- MnP-type nickel monosilicide (space group #62), J ∥ [001] on (110), single crystal, Fuchs-Sondheimer-type diffuse surfaces with p = 0: r2SCAN + a Boltzmann size-effect model (remark: not checked against measurements; its bulk resistivity comes from a calculation that missed its lab check) electrical resistivity as a 5 nm thin film at 295 K 18.5 micro-ohm cm, electrical resistivity as a 10 nm thin film at 295 K 14.4 micro-ohm cm, electrical resistivity as a 20 nm thin film at 295 K 12.1 micro-ohm cm
- B20 RhSi (space group P213), averaged over orientations, single crystal with fully diffuse surfaces: PBEsol + a Boltzmann size-effect model (remark: not checked against measurements; its bulk resistivity comes from a calculation that missed its lab check; leaves out conduction by topological surface states) electrical resistivity as a 5 nm thin film at 295 K 141 micro-ohm cm, electrical resistivity as a 10 nm thin film at 295 K 105 micro-ohm cm, electrical resistivity as a 20 nm thin film at 295 K 84.7 micro-ohm cm, electrical resistivity as a 50 nm thin film at 295 K 71.8 micro-ohm cm
- YNi2Ge2 (space group I4/mmm), (101) top surface, current along [010], single crystal with fully diffuse surfaces: r2SCAN + a Boltzmann size-effect model (remark: not checked against measurements; its bulk resistivity comes from a calculation that missed its lab check) electrical resistivity as a 5 nm thin film at 295 K 43.9 micro-ohm cm, electrical resistivity as a 10 nm thin film at 295 K 36.3 micro-ohm cm, electrical resistivity as a 20 nm thin film at 295 K 32.4 micro-ohm cm
- CaCu5-type LaCu5 (space group P6/mmm), averaged over orientations, single crystal with fully diffuse surfaces: r2SCAN + SOC + a Boltzmann size-effect model (remark: not checked against measurements; its bulk resistivity comes from a calculation that missed its lab check; the phonons aren't converged) electrical resistivity as a 5 nm thin film at 295 K 41.2 micro-ohm cm, electrical resistivity as a 10 nm thin film at 295 K 34.7 micro-ohm cm, electrical resistivity as a 20 nm thin film at 295 K 31.4 micro-ohm cm, electrical resistivity as a 50 nm thin film at 295 K 29.5 micro-ohm cm
- NiAs-type IrSn, J ⟂ [11-20] within the (0001) surface plane, single crystal, Fuchs-Sondheimer-type diffuse surfaces with p = 0: r2SCAN + a Boltzmann size-effect model (remark: not checked against measurements; its bulk resistivity comes from a calculation that missed its lab check) electrical resistivity as a 5 nm thin film at 295 K 18.9 micro-ohm cm, electrical resistivity as a 10 nm thin film at 295 K 13.3 micro-ohm cm, electrical resistivity as a 20 nm thin film at 295 K 10.4 micro-ohm cm
- L12-ordered CuAu3, J ∥ [10-1] on (111), single crystal, Fuchs-Sondheimer-type diffuse surfaces with p = 0: r2SCAN + a Boltzmann size-effect model (remark: not checked against measurements; its bulk resistivity comes from a calculation that missed its lab check) electrical resistivity as a 5 nm thin film at 295 K 13.9 micro-ohm cm, electrical resistivity as a 10 nm thin film at 295 K 9.67 micro-ohm cm, electrical resistivity as a 20 nm thin film at 295 K 7.40 micro-ohm cm
- Cu2As (space group P4/nmm), (111) top surface, current in that plane and perpendicular to [1-10], single crystal with fully diffuse surfaces: r2SCAN + a Boltzmann size-effect model (remark: not checked against measurements; its bulk resistivity comes from a calculation that missed its lab check) electrical resistivity as a 5 nm thin film at 295 K 28.6 micro-ohm cm, electrical resistivity as a 10 nm thin film at 295 K 22.7 micro-ohm cm, electrical resistivity as a 20 nm thin film at 295 K 19.5 micro-ohm cm
- V2B3 (space group Cmcm), averaged over orientations, single crystal with fully diffuse surfaces: PBEsol + a Boltzmann size-effect model (remark: not checked against measurements; its bulk resistivity comes from a calculation that missed its lab check) electrical resistivity as a 5 nm thin film at 295 K 22.1 micro-ohm cm, electrical resistivity as a 10 nm thin film at 295 K 17.0 micro-ohm cm, electrical resistivity as a 20 nm thin film at 295 K 14.2 micro-ohm cm, electrical resistivity as a 50 nm thin film at 295 K 12.6 micro-ohm cm
- Ti2InC MAX phase, J ⟂ [-12-10] within the (10-11) surface plane, single crystal, Fuchs-Sondheimer-type diffuse surfaces with p = 0: r2SCAN + a Boltzmann size-effect model (remark: not checked against measurements; its bulk resistivity comes from a calculation that missed its lab check) electrical resistivity as a 5 nm thin film at 295 K 111 micro-ohm cm, electrical resistivity as a 10 nm thin film at 295 K 78.1 micro-ohm cm, electrical resistivity as a 20 nm thin film at 295 K 60.1 micro-ohm cm
- Cu3Au-type PtCu3, no grain boundaries, completely diffuse surface scattering, orientation average: r2SCAN + a Boltzmann size-effect model (remark: not checked against measurements; its bulk resistivity comes from a calculation that missed its lab check) electrical resistivity as a 5 nm thin film at 295 K 11.1 micro-ohm cm, electrical resistivity as a 10 nm thin film at 295 K 7.44 micro-ohm cm, electrical resistivity as a 20 nm thin film at 295 K 5.38 micro-ohm cm, electrical resistivity as a 50 nm thin film at 295 K 4.02 micro-ohm cm
- nickel disilicide (space group #225), no grain boundaries, completely diffuse surface scattering, orientation average: RPBE + a Boltzmann size-effect model (remark: not checked against measurements; its bulk resistivity comes from a calculation that missed its lab check) electrical resistivity as a 5 nm thin film at 295 K 24.1 micro-ohm cm, electrical resistivity as a 10 nm thin film at 295 K 18.0 micro-ohm cm, electrical resistivity as a 20 nm thin film at 295 K 14.7 micro-ohm cm, electrical resistivity as a 50 nm thin film at 295 K 12.7 micro-ohm cm
- MgAg2Cd (space group #225), J ∥ [10-1] on (111), single crystal, Fuchs-Sondheimer-type diffuse surfaces with p = 0: r2SCAN + a Boltzmann size-effect model (remark: not checked against measurements; its bulk resistivity comes from a calculation that missed its lab check) electrical resistivity as a 5 nm thin film at 295 K 14.3 micro-ohm cm, electrical resistivity as a 10 nm thin film at 295 K 9.54 micro-ohm cm, electrical resistivity as a 20 nm thin film at 295 K 6.91 micro-ohm cm
- LuPdAl (space group #189), J ∥ [0001] on (10-10), single crystal, Fuchs-Sondheimer-type diffuse surfaces with p = 0: PBEsol + a Boltzmann size-effect model (remark: not checked against measurements; its bulk resistivity comes from a calculation that missed its lab check; the lattice has imaginary phonons at 295 K in one or more functionals) electrical resistivity as a 5 nm thin film at 295 K 19.6 micro-ohm cm, electrical resistivity as a 10 nm thin film at 295 K 18.1 micro-ohm cm, electrical resistivity as a 20 nm thin film at 295 K 17.3 micro-ohm cm
- LiC6 (space group P6/mmm), (0001) top surface, current along [11-20], single crystal with fully diffuse surfaces: r2SCAN + a Boltzmann size-effect model (remark: not checked against measurements; its bulk resistivity comes from a calculation that missed its lab check) electrical resistivity as a 5 nm thin film at 295 K 7.15 micro-ohm cm, electrical resistivity as a 10 nm thin film at 295 K 4.80 micro-ohm cm, electrical resistivity as a 20 nm thin film at 295 K 3.51 micro-ohm cm
- rock-salt zirconium monophosphide, no grain boundaries, completely diffuse surface scattering, orientation average: r2SCAN + SOC + a Boltzmann size-effect model (remark: not checked against measurements; its bulk resistivity comes from a calculation that missed its lab check) electrical resistivity as a 5 nm thin film at 295 K 37.3 micro-ohm cm, electrical resistivity as a 10 nm thin film at 295 K 32.3 micro-ohm cm, electrical resistivity as a 20 nm thin film at 295 K 29.9 micro-ohm cm, electrical resistivity as a 50 nm thin film at 295 K 28.6 micro-ohm cm
- MgCu4In (space group #216), no grain boundaries, completely diffuse surface scattering, orientation average: PBEsol + a Boltzmann size-effect model (remark: not checked against measurements; its bulk resistivity comes from a calculation that missed its lab check) electrical resistivity as a 5 nm thin film at 295 K 17.2 micro-ohm cm, electrical resistivity as a 10 nm thin film at 295 K 13.0 micro-ohm cm, electrical resistivity as a 20 nm thin film at 295 K 10.7 micro-ohm cm, electrical resistivity as a 50 nm thin film at 295 K 9.38 micro-ohm cm